According to DFT-PBEsol, CaZnO<sub>2</sub> (#59) has a formation energy from the elements of -2.2 eV per atom. According to DFT-PBEsol, CuInTe<sub>2</sub> (#31) (biaxial ε<sub>∥</sub> = -3%, (001) plane) has an energy difference ΔE with respect to the unstrained lattice of 9.851 meV atom⁻¹ and an average in-plane stress (σ<sub>xx</sub> + σ<sub>yy</sub>)/2 (tensile > 0) of -1.833 GPa. At the rev-vdW-DF2 level, Ba<sub>2</sub>BiSb<sub>3</sub>O<sub>8</sub> (#8) shows an average volume per atom of 20 Å^3/atom. According to DFT (r2SCAN), W<sub>4</sub>Ru<sub>5</sub>Al (#123) (using the Ta<sub>4</sub>Ru<sub>5</sub>Al cell parameters) has a D(E) averaged from about 0.2 eV below to about 0.2 eV above E<sub>F</sub> of 1.053 states/eV per atom. At the PET-MAD-S 1.6 (machine-learned potential) level, CaSiF6 (R-3, No. 148) shows an average volume per atom of 13 Å^3/atom. According to PBEsol+DMFT, Gd<sub>2</sub>MoO<sub>2</sub> (#139) (+2% uniaxial strain parallel to [001]) has a long-time d-shell moment in the paramagnet (maximum over sites) of 4.058 Bohr magnetons and a maximum instantaneous local moment of a d shell of 4.174 Bohr magnetons. According to DFT-PBEsol, Bi2RuTiO6 (C2/m) has an average volume per atom of 12 Å^3/atom. At the TASK level, Ba3SSe2 (Immm) (+1.5% shear strain between [001] and [100]) shows a directionally averaged hole effective mass (harmonic mean) of 0.626 m0.